Calculated properties

Task: estimate the vdW-DF-cx result for B₂NP(112̄0) surface (R3m) (4.3 Å thick layer) (remark: doubtful: it includes the strain energy of another functional's geometry).
Answer: E_surf 1.35 J m-2

Task: estimate the hybrid DFT (HSE06) result for YSc₂N₃(110) surface (I4/mmm) (9.3 Å thick layer).
Answer: electron affinity (EA) 2.67 eV